DFT results

Compound & Case & Functional & Remark & Ionization potential (IP) [eV] \\
\hline
PtSnS$_{3}$Se & freestanding sheet & HSE03 & doubtful & 6.76 \\